Calculated properties

Crystal & System & Functional & Remark & Standard Gibbs energy change at 25 °C [kJ/mol] \\
\hline
aqueous conversion of [In(C5H5N)(H2O)5]³⁺ (octahedral, singlet, ligand bound by 1 ring N) to [In(C5H5N)(H2O)6]³⁺ (pentagonal bipyramidal, singlet, ligand bound by 1 ring N) & balanced by liquid water; ligand, in any protonation state: pyridine & PBE0-D3(BJ)/SMD//B3LYP-D4 with no outer waters & not checked against measurements & 23.6 \\
aqueous conversion of [Ge(C2H3O2)(OH)3(H2O)] (trigonal bipyramidal, singlet, ligand bound by 1 carboxyl O) to [Ge(C2H3O2)(OH)3] (tetrahedral, singlet, ligand bound by 1 carboxyl O) & balanced by liquid water; ligand, in any protonation state: acetate & PBE0-D3(BJ)/SMD//B3LYP-D4 with no outer waters & not checked against measurements & -17.8 \\
aqueous conversion of [Mg(HO2)(H2O)5]⁺ (octahedral, singlet, ligand bound by 1 O, protonated at O) to [Mg(HO2)(H2O)4]⁺ (trigonal bipyramidal, singlet, ligand bound by 1 O, protonated at O) & balanced by liquid water; ligand, in any protonation state: peroxide & r2SCAN-D4/SMD//B3LYP-D4 with no outer waters & not checked against measurements & 9.9 \\
aqueous conversion of [Bi(SO4)(H2O)6]⁺ (capped trigonal prismatic, singlet, ligand bound by 1 sulfuryl O) to [Bi(SO4)(H2O)6]⁺ (square antiprismatic, singlet, ligand bound by 2 sulfuryl O) & ligand, in any protonation state: sulfate & PBE0-D3(BJ)/SMD//B3LYP-D4 with no outer waters & not checked against measurements & 7.7 \\
the aqueous conversion of [NiCl3(OH)(H2O)]²⁻ (distorted trigonal bipyramidal, triplet) to [NiCl3(OH)]²⁻ (tetrahedral, triplet) & balanced by liquid water & PBE0-D3(BJ)/SMD//B3LYP-D4 with no outer waters & not checked against measurements; a species may have a lower form & -17.4 \\
the aqueous conversion of [Bi(C3H4N2)(OH)(H2O)4]²⁺ (pentagonal pyramidal, singlet, ligand bound by 1 ring N, protonated at ring N) to [Bi(C3H4N2)(OH)(H2O)3]²⁺ (square pyramidal, singlet, ligand bound by 1 ring N, protonated at ring N) & balanced by liquid water; ligand, in any protonation state: pyrazole & LC-ωPBE-D3(BJ)/SMD//B3LYP-D4 with no outer waters & not checked against measurements & -3.7 \\
aqueous conversion of [Ce(C2O4)(H2O)6]⁺ (dodecahedral, doublet, ligand bound by 2 carboxyl O) to [Ce(C2O4)(H2O)5]⁺ (capped trigonal prismatic, doublet, ligand bound by 2 carboxyl O) & balanced by liquid water; ligand, in any protonation state: oxalate & ωB97M-V/SMD//B3LYP-D4 with no outer waters & not checked against measurements & 4.7 \\
aqueous conversion of [Cu(S2O3)(H2O)3] (square pyramidal, doublet, ligand bound by 1 S and 1 sulfuryl O) to [Cu(S2O3)(H2O)5] (octahedral, doublet, ligand bound by 1 S) & balanced by liquid water; ligand, in any protonation state: thiosulfate & r2SCAN-D4/SMD//B3LYP-D4 with no outer waters & not checked against measurements & 16.0 \\
aqueous conversion of [WO2(C3H2O4)(OH)2]²⁻ (distorted octahedral, singlet, ligand bound by 2 carboxyl O) to [WO3(C3H2O4)]²⁻ (trigonal bipyramidal, singlet, ligand bound by 2 carboxyl O) & balanced by liquid water; ligand, in any protonation state: malonate & ωB97M-V/SMD//B3LYP-D4 with no outer waters & not checked against measurements & 16.2 \\
aqueous conversion of [Cu(NH3)(H2O)4]²⁺ (square pyramidal, doublet) to [Cu(NH3)(H2O)3]²⁺ (square planar, doublet) & atom balance closed with H2O(liq) & r2SCAN-D4/SMD//B3LYP-D4 with no outer waters & not checked against measurements & 19.3 \\
aqueous conversion of [HfF(OH)2(H2O)4]⁺ (pentagonal bipyramidal, singlet) to [HfF(OH)2(H2O)5]⁺ (dodecahedral, singlet) & atom balance closed with H2O(liq) & ωB97M-V/SMD//B3LYP-D4 with no outer waters & not checked against measurements & 20.6 \\
the aqueous conversion of [W(OH)2(H2O)4]²⁺ (octahedral, triplet) to [WO(H2O)5]²⁺ (octahedral, singlet) & balanced by liquid water & LC-ωPBE-D3(BJ)/SMD//B3LYP-D4 with no outer waters & not checked against measurements & 10.1 \\